Computed values

crystal	space group	system	functional	remark	result
orthorhombic ordered Cd0.5Hg0.5S	Pna21	-	r2SCAN	-	calculated bandgap 0.7 eV
orthorhombic Ti3Co3RuAl	C2221	under +6.75% shear between [100] and [010]	BEEF-vdW	-	density of states N(E) averaged over approximately E_F ± 0.4 eV 0.731 states/eV per atom; spin polarization near the Fermi level 29.78 %; max. atomic spin moment m_s 0.820 μB
C5H4N2O3Se2	P-1	on the lattice of C5H4N2O3S2	rVV10	doubtful	harmonic average of the effective mass of holes over crystal directions 2.199 m_e
cubic Co3RhAl4	Im-3m	-	MACE-MPA-0 (machine-learned potential)	-	G_VRH 110.9 GPa; VRH-averaged elastic modulus E 279.5 GPa; elastic constant C11 306.6 GPa; elastic constant C12 137.7 GPa; elastic constant C44 133.1 GPa; Poisson's ratio (Hill) 0.260